Computed values

Formula & System & Method & Remark & Result \\
\hline
surface-bound CH2NCH2 on silicon-terminated NiSi2(111) & - & RPBE//rev-vdW-DF2 & the same calculation in rev-vdW-DF2 missed its lab check & formation energy referenced to gas-phase CH4, NH3 and H2 3.37 eV \\
CF2C(O)O adsorbed on Cu(111) & - & rev-vdW-DF2 & this method missed its lab check & formation energy w.r.t. H2O(g) + CH4(g) + HF(g) + H2(g) 4.93 eV \\
Ni(CH3N(CH3)CH2C(CH3)O)(dmap) adsorbed on Al/Ni-terminated NiAl(110) & dmap: 1-dimethylamino-2-propoxide & r²SCAN+rVV10//rev-vdW-DF2 & the same calculation in rev-vdW-DF2 missed its lab check & ΔE_form, energy zero set by solid Ni and CH4, H2O, NH3 and H2 gases 8.36 eV \\
adsorbed COOH on Mo(110) with preadsorbed CH2CHCH2 at 2.7 per nm² & A = 1.12 nm² & r²SCAN+rVV10//rev-vdW-DF2 & the same calculation in rev-vdW-DF2 missed its lab check on clean surfaces & formation energy referenced to gas-phase H2O, CH4 and H2 0.69 eV; change in adsorption energy relative to the clean surface (positive = weaker binding) 0.09 eV \\
Co(cyclo[CCHCHCHCH]) adsorbed on Co/Si-terminated CoSi2(110) & - & r²SCAN+rVV10//rev-vdW-DF2 & the same calculation in rev-vdW-DF2 missed its lab check & formation energy E_f with respect to solid cobalt and gaseous CH4 and H2 5.39 eV \\
interstitial O in amorphous Ga-Zn oxide (Ga:Zn = 5:1) & at a site where it rests at charge 0 as a peroxide ion, with O bonded to Ga at 1.90 Å, Ga at 2.23 Å, Zn at 2.36 Å, and O bonded to Ga at 1.96 Å, Ga at 2.08 Å, Fermi level at the conduction band minimum, against ½O2 & DFT (r2SCAN) & a learned potential made the glass; not checked against measurements, and a related check on crystals missed; a single hole may be bound too weakly; one site in one model & E^f (q = -1) -0.36 eV \\
oxygen interstitial (O_i) in amorphous InGaZnO4 & at a site where it rests at charge 0 as a peroxide ion, with O bonded to Ga at 1.91 Å, Ga at 2.08 Å, and O bonded to Zn at 2.00 Å, In at 2.17 Å, Fermi level at the conduction band minimum, against ½O2 & DFT (r2SCAN) & a learned potential made the glass; not checked against measurements, and a related check on crystals missed; a single hole may be bound too weakly; one site in one model; a lower form of another sort isn't counted & E^f (q = -1) 0.42 eV \\
Ru(acac)(CO)2 adsorbed on Ru(0001) & acac: acetylacetonate & r²SCAN+rVV10//rev-vdW-DF2 & the same calculation in rev-vdW-DF2 missed its lab check & formation energy w.r.t. Ru(s) + CH4(g) + H2O(g) + H2(g) 6.92 eV \\